Computed values

[r2SCAN+rVV10] CsTl4Bi2 (P42/mnm): ρ = 9.14 g/cm^3, decomposition energy ΔE_d (compound minus competing phases) = 37 meV per atom, cohesive energy = 2.34 eV atom⁻¹, density of states at the Fermi level = 0.38 per eV per atom